DFT results

Na_W in a-WSi₂, unweighted average over sites; r2SCAN (remark: not checked against measurements; a learned potential made the glass; the glass settled further at some sites; some hops don't start from their lowest state; sites were chosen for an easy hop of the host's atom); migration energy for exchange with a neighbouring W vacancy: 1.12 eV